First-principles data

At the HSE06 level, a N substitutional on O in Y6SeO12 (R-3) (at (0.04, 0.18, 0.89), Wyckoff 18f) shows a (+/0) donor level above the valence band of 1.32 eV, a (+/0) donor level below the conduction band of 2.59 eV, a (0/-) acceptor level above the valence band of 2.17 eV and a (0/-) acceptor level below the conduction band of 1.75 eV.
At the r²SCAN+U level, CuNiF4(100) (P21/c) (F-terminated, with Ni beneath, from the bulk band edges) shows an ionisation energy of 7.10 eV.